Simulation summary

Q: What does r2SCAN+D3(BJ) give for ordered HfSe1.5Te0.5 (P-3m1)?
A: The density is 7.590 g/cm³, the mean distance to the nearest neighbour is 2.715 Å, the lattice constant a is 3.784 Å, the lattice constant c is 25.47 Å and the mean distance from the Hf site to its 6 nearest neighbours is 2.716 Å.

Q: What does PBE+D3(BJ) give for CoS (P4/nmm)?
A: The density is 5.035 g/cm³, the mean distance to the nearest neighbour is 2.166 Å, the lattice constant a is 3.579 Å, the lattice constant c is 4.686 Å and the mean distance from the Co site to its 4 nearest neighbours is 2.166 Å.
When CoS (P63/mmc) is measured, the density is 5.95 g/cm³.

Task: estimate the GGA-PBEsol result for SnHfCd2O6 (P4/m).
Answer: density 8.220 g/cm³, mean distance to the nearest neighbour 2.108 Å, lattice constant a 5.574 Å, lattice constant c 4.018 Å and mean distance from the Cd site to its 8 nearest neighbours 2.598 Å

Task: estimate the GGA-PBEsol result for Ge2ZrTiO6 (I4mm).
Answer: density 4.785 g/cm³, mean distance to the nearest neighbour 1.945 Å, lattice constant a 5.384 Å and mean distance from the Ge site to its 8 nearest neighbours 2.542 Å

Task: estimate the GGA-PBEsol result for AgIn (R-3m).
Answer: density 9.207 g/cm³, mean distance to the nearest neighbour 2.927 Å, lattice constant a 3.194 Å, lattice constant c 13.64 Å and mean distance from the In site to its 12 nearest neighbours 3.060 Å

Task: estimate the GGA-PBEsol result for BaSrZrNbO6 (F-43m) (-0.8% biaxial strain in the (110) plane).
Answer: density 6.155 g/cm³, mean distance to the nearest neighbour 2.184 Å, shortest distance from Sr to its first shell of neighbours 2.872 Å, longest distance from Sr to its first shell of neighbours 2.916 Å and strain normal to the (110) plane 0.647 %

Q: What does rev-vdW-DF2 give for SnVS2Se2 (P3m1)?
A: The density is 4.976 g/cm³, the mean distance to the nearest neighbour is 2.530 Å, the lattice constant a is 3.575 Å, the lattice constant c is 11.81 Å and the mean distance from the V site to its 6 nearest neighbours is 2.486 Å.

Task: estimate the GGA-PBEsol result for lead metastannate (PbSnO3) (I4/m).
Answer: density 7.296 g/cm³, mean distance to the nearest neighbour 2.041 Å, lattice constant a 13.20 Å, lattice constant c 3.909 Å and shortest distance from Pb to another atom 2.240 Å
In the lab, PbSnO3 (phase not stated) shows a density of 8.1 g/cm³.

Q: What does LDA give for In2GaP3 (Imm2)?
A: The density is 4.727 g/cm³, the mean distance to the nearest neighbour is 2.401 Å, the lattice constant a is 4.013 Å, the lattice constant b is 12.05 Å, the lattice constant c is 5.697 Å and the mean distance from the P site to its 4 nearest neighbours is 2.464 Å.

Task: estimate the GGA-PBE result for ScAl5WO12 (P1).
Answer: density 4.969 g/cm³, mean distance to the nearest neighbour 1.890 Å, lattice constant a 5.595 Å, lattice constant b 5.779 Å, lattice constant c 6.018 Å and mean distance from the Sc site to its 6 nearest neighbours 2.134 Å

Q: What does GGA-PBEsol give for FeTiO3 (Cmcm)?
A: The density is 5.302 g/cm³, the mean distance to the nearest neighbour is 1.992 Å, the lattice constant a is 2.852 Å, the lattice constant b is 9.318 Å, the lattice constant c is 7.151 Å and the shortest distance from Fe to another atom is 2.080 Å.
Experimentally, FeTiO3 (ilmenite, R-3) has a density of 4.7 g/cm³ (from specific gravity).

Q: What does GGA-PBEsol give for cubic perovskite potassium manganese trifluoride?
A: The density is 3.471 g/cm³, the mean distance to the nearest neighbour is 2.255 Å, the lattice constant a is 4.165 Å and the mean distance from the K site to its 12 nearest neighbours is 2.945 Å.
Experimentally, KMnF3 (Pm-3m) has a density of 3.42 g/cm³ (perovskite) and a = 4.19 Å (perovskite, cubic or pseudocubic perovskite cell).